With LDA, we obtain for GeSi5 (P2/m) a lowest ω_opt(Γ) (< 0 if imaginary) of 81.00 cm-1. With PET-MAD-S 1.6+D3(BJ) (machine-learned potential), we obtain for Ca2Cl3Br (P3m1) a lowest ω_opt(Γ) (< 0 if imaginary) of 28.31 cm-1. With PBE, we obtain for Mg3CO (Cmme) (at 4 GPa) a maximum first-shell bond length around oxygen of 2.364 Å and a volume strain εV of -4.903 %. Calculations on SnHfCa2O6 (C2/m) with SevenNet-0+D3(BJ) (machine-learned potential) (remark: without LO-TO splitting) yield an ω_max(Γ) of 756 cm-1. Calculations on TiHfS4 (P2/m) with rev-vdW-DF2 yield a lowest ω_opt(Γ) (< 0 if imaginary) of -48.23 cm-1. Calculations on WSiC2 (P3m1) with PBEsol yield a lattice constant a of 3.096 Å, a lattice parameter c of 16.64 Å, a calculated density of 8.511 g/cm3 and a mean distance to the closest neighbouring atom of 1.935 Å. With vdW-DF, we obtain for Ti2ZrHf2N5 (I4/mmm) (remark: doubtful: it includes the strain energy of another functional's geometry) a ΔHf of -1.90 eV atom⁻¹. Calculations on a 2D form of MoTe2 (+1.2% uniaxial strain along a shortest lattice vector) with PBE0@PBE yield a CBM depth below vacuum of 3.02 eV.